Computed values

## WNi6Pd in P4/mmm
DFT-r2SCAN results
cell volume per atom: 11.6 A^3/atom

## AgGa6Al2 in P-6m2
DFT-r2SCAN results
cell volume per atom: 17.3 A^3/atom

## Nb3CoAl2C in Fd-3m
DFT-r2SCAN results
cell volume per atom: 13.9 A^3/atom

## Hf8In2C3N3 in P-3m1
DFT-r2SCAN results
cell volume per atom: 14.6 A^3/atom

## BaBiGaO4 in P21/m
DFT-r2SCAN results
cell volume per atom: 18.1 A^3/atom

## Nb2MoSb in Ama2
DFT-r2SCAN results
cell volume per atom: 17.7 A^3/atom

## Y2Ir4ZnSi3 in P-4m2
DFT-r2SCAN results
cell volume per atom: 16.8 A^3/atom

## Rb2TbSbTe4 in P2/m
r2SCAN+rVV10 results
cell volume per atom: 37.0 A^3/atom